Simulation summary

## SbVSe4, 2D form
PBEsol results
E_vac − EF: 5.25 eV

## NaTl (sodium thallide) (Pm-3m, No. 221), (110) face, film thickness 13.6 Å
PBE+D3(BJ) results
E_vac − EF: 3.02 eV

## Sn8CuAu (C222, No. 21), (010) face, film thickness 11.6 Å
PBEsol results
E_vac − EF: 4.07 eV

## half-Heusler SnCuMg, (110) face, film thickness 4.4 Å
PBEsol results
E_vac − EF: 4.18 eV

## TaC (F-43m), (110) surface, 15.3 Å film
PBE results
E_vac − EF: 3.83 eV
measured: TaC (Fm-3m): work function 3.93 eV (298 K)

## CdO (Fm-3m), (001) surface, 11.8 Å film
AM05 results
remark: doubtful
E_vac − EF: 4.80 eV

## CaSb2 (calcium diantimonide), (010)-oriented film, ~9 Å thick
LDA results
E_vac − EF: 3.99 eV

## NiAs-type lanthanum monoiodide, (11-20) face, film thickness 4.0 Å
PBE results
remark: doubtful: the cell's symmetry or starting geometry may have kept it from a lower structure
E_vac − EF: 2.96 eV

## NiCo2Ti2Si4 (P3m1, No. 156), (11-20) face, film thickness 5.6 Å
PBEsol results
E_vac − EF: 4.51 eV

## Ru (ruthenium metal), (10-10)-oriented film, about 9 Å thick, with platinum in place of the outermost ruthenium
PBEsol results
E_vac − EF: 5.50 eV

## ZnMnS2, (110)-oriented film, film thickness ~7 Å, {100}-oriented with respect to the parent cubic axes
PBE results
E_vac − EF: 4.22 eV

## marcasite-type iron diselenide (Pnnm, No. 58), (010) face, film thickness 8.7 Å
PBE results
remark: doubtful
E_vac − EF: 4.98 eV

## RuGe2, (111)-oriented film, about 14 Å thick, with silver in place of the outermost germanium
LDA results
E_vac − EF: 4.42 eV

## TiNbRu2 (Fm-3m), (110) surface, 4.4 Å film
LDA results
E_vac − EF: 4.27 eV

## MnCoNi2 (Pmmm), (110) surface, 3.9 Å film
LDA results
remark: not the ground state
E_vac − EF: 5.25 eV

## Pd (palladium), (001) face, film thickness 9.8 Å
PBEsol results
E_vac − EF: 5.22 eV
measured: Pd (Fm-3m): work function 5.12 eV (given as minus the chemical potential of the bulk metal)

## TaAl3, (100) film, about 8 Å thick
PBE results
E_vac − EF: 4.35 eV

## MoTaS2Te2 (Cm, No. 8), 2D form, 2-layer
PBE+D3(BJ) results
remark: doubtful
E_vac − EF: 5.02 eV

## MoWN2 (P3m1, No. 156), (11-20) face, film thickness 7.3 Å
PBE results
E_vac − EF: 4.13 eV

## CuTi2 (I4/mmm, No. 139), (001) face, film thickness 10.6 Å
r2SCAN results
E_vac − EF: 3.99 eV

## MoPI (P63mc, No. 186), 2D form, 2-layer
LDA results
remark: doubtful
E_vac − EF: 3.52 eV

## Zn2PdPt (Cmcm, No. 63), (110) face, film thickness 10.4 Å
PBEsol results
E_vac − EF: 4.83 eV

## CrB-type YbSi (Cmcm, No. 63), (001) face, film thickness 3.8 Å
PBEsol results
E_vac − EF: 2.98 eV

## PtMnSb, (110)-oriented film, ~11 Å thick
r²SCAN+rVV10 results
E_vac − EF: 4.72 eV